Simulation summary

Q: What does HSEsol+SOC give for tetragonal LaAg3Ca2 [P4/mmm] (fixed Ca2Mg3La cell)?
A: The density of states within about 0.2 eV of the Fermi level is 0.595 states/eV per atom.